DFT results

Within HSE06 hybrid DFT, CuCd2GaSe4 (I-4) is found to have an atomic volume of 25.4 Å³ per atom. Within r2SCAN meta-GGA, CuAgBi2O4 (C2/m) is found to have a formation energy of -0.87 eV/atom. VAl (Cmmm) was studied in SCAN+rVV10, where its atomic volume equals 13.9 Å³ per atom. Hf2N2Se (P-3m1) was studied in r2SCAN meta-GGA, where its atomic volume equals 14.9 Å³ per atom.